With r2SCAN on r2SCAN+rVV10 geometries, we obtain for a surface Ru atom (bonded to H and 9 Ru, and to C and Si of the adsorbate; 0.1 Å above the adsorbate-free surface's top heavy atom; one of 2 alike) beside reacted SiHMe3 (split into C3H9Si (on Ru) and H (on Ru)) on bare (0001)-oriented ruthenium surface (coverage 0.99 per nm²) (remark: other products may be lower) a Bader charge of Ru (ground state) of 0.02 e and a Bader charge of Ru (with the core hole, counting its charge) of -0.25 e.
With r2SCAN on r2SCAN+rVV10 geometries, we obtain for a surface Ru atom (bonded to 6 Al and 4 Ru, and to Cl of the adsorbate; 0.1 Å above the adsorbate-free surface's top heavy atom; one of 3 alike) beside reacted GaCl3 (split into ClGa (on Ru) and 2 × Cl (on Al and Ru)) on clean RuAl(110) (coverage 1.00 per nm²) (remark: other products may be lower) a Bader charge of Ru (ground state) of -1.53 e and a Bader charge of Ru (with the core hole, counting its charge) of -1.39 e.